Computed values

Compound & Case & Functional & Remark & Activation energy for migration of the Fe interstitial or interstitialcy along [1̄01] [eV] & Activation energy for migration of the Fe interstitial or interstitialcy along [12̄1] [eV] \\
\hline
diffusion of Fe along the Cu(111)–β-Si₃N₄(0001) coincidence boundary & 9:1 lattice match, 0° rotation, strains of -0.3% and -0.3% in Si₃N₄ & RPBE & the same calculation in r2SCAN missed its lab check; an idealized interface; may depend on the cell's width & 1.68 & 1.68 \\